monoclinic Co2P2O7 (C2/m)
functional: PBEsol+DMFT
maximum dynamically screened moment of a d shell in the paramagnetic state: 2.915 Bohr magnetons
maximum instantaneous local moment of a d shell: 2.930 Bohr magnetons

hexagonal Nb2CuAl3 (P6_3/mmc)
functional: PBEsol+DMFT
maximum dynamically screened moment of a d shell in the paramagnetic state: 0.078 Bohr magnetons
maximum instantaneous local moment of a d shell: 1.734 Bohr magnetons
mass enhancement factor: 1.086

HfZr5FeAs2 (Amm2)
functional: PBEsol+DMFT
maximum dynamically screened moment of a d shell in the paramagnetic state: 0.306 Bohr magnetons
maximum instantaneous local moment of a d shell: 1.781 Bohr magnetons
mass enhancement factor: 1.083

tetragonal MnCoS2 (P-4m2)
functional: PBEsol+DMFT
maximum dynamically screened moment of a d shell in the paramagnetic state: 0.786 Bohr magnetons
maximum instantaneous local moment of a d shell: 2.167 Bohr magnetons
mass enhancement factor: 1.734

tetragonal Sc2MnPt9 (P4/mmm)
functional: PBEsol+DMFT
maximum dynamically screened moment of a d shell in the paramagnetic state: 4.000 Bohr magnetons
maximum instantaneous local moment of a d shell: 4.095 Bohr magnetons

orthorhombic V3AsN (Cmcm)
functional: PBEsol+DMFT
maximum dynamically screened moment of a d shell in the paramagnetic state: 0.302 Bohr magnetons
maximum instantaneous local moment of a d shell: 1.866 Bohr magnetons

MnRhCoSi (F-43m)
functional: PBEsol+DMFT
maximum dynamically screened moment of a d shell in the paramagnetic state: 3.584 Bohr magnetons
maximum instantaneous local moment of a d shell: 3.733 Bohr magnetons

orthorhombic Ir2Ni (Pnma)
functional: PBEsol+DMFT
maximum dynamically screened moment of a d shell in the paramagnetic state: 0.134 Bohr magnetons
maximum instantaneous local moment of a d shell: 1.068 Bohr magnetons
mass enhancement factor: 1.183